Calculated properties

formula; symmetry; system; method; remark; result; expt.
Mg9Ga2O12; C2/m; nonmagnetic calculation; r²SCAN; -; theoretical band gap 4.9 eV; -
Ba2Cu2HfTe5; C2/m; neutral Cu vacancy; r²SCAN; -; change of the net moment by a vacancy 0.00 μB; -
KNbO3; P-1; -; r²SCAN; -; "shear modulus 23 GPa; Young's modulus 60 GPa"; -
Ir3PtSn4; P21/c; -; r²SCAN; -; "density 13.18 g/cm³; energy above competing phases -3 meV/atom; cohesive energy 5.36 eV/atom; states at Fermi level 0.38 per eV per atom"; -
GdHg8P15; P1; -; HSE; -; theoretical band gap 0.2 eV; -
Cu11Se6; P-1; element: Cu, temperature: 600, vacancies: 0; PET-MAD corrected by r²SCAN, by classical dynamics; from a line fitted to a curved Arrhenius plot; activation energy of Cu's diffusion in the perfect crystal, in dynamics under a potential corrected by DFT 0.31 eV; -
Bi2O2Te; I4/mmm; -; r²SCAN+rVV10; -; "density 9.58 g/cm³; energy above competing phases -32 meV/atom; cohesive energy 3.68 eV/atom"; -
A15 Cr3Si; -; -; GGA-PBEsol; -; "density 6.87 g/cm³; energy above competing phases -155 meV/atom; states at Fermi level 0.65 per eV per atom"; density = 6.4 g/cm³ (cubic, 298 K)